Simulation summary

* the reaction SiHOC(CH3)(CHC(CH3)(O))* → SiOC(CH3)(CHC(CH3)(O))* + H* on Mo(110): optB88-vdW//rev-vdW-DF2 (remark: not checked against measurements) Δ_rE for separately adsorbed species -0.05 eV
* clean ruthenium (0001) surface, reaction SiH2* → SiH* + H* (further dissociation; following SiH4 → SiH3* + H* and then SiH3* → SiH2* + H*; the grafted Si is bonded to three Ru of the surface), periodic surface cell, 1.01 nm²: rev-vdW-DF2//r²SCAN+rVV10 (remark: not checked against measurements; a ligand had already left the adsorbed group, unlike in the equation; the starting fragment isn't quite the equation's) reaction energy, E(products) − E(reactants) 0.15 eV, E_rxn to the product, at the best site located -0.04 eV